Calculated properties

Formula & System & Method & Shortest distance from the molecule's N to the surface's Ti [Å] & Elongation of the molecule's most stretched N-N bond on adsorption [%] & Net Bader charge of the adsorbed molecule [e] \\
\hline
bare TiN(100) & benzotriazole adsorbed, 1.16 nm² cell & r2SCAN+rVV10 & 2.12 & 10 & -0.96 \\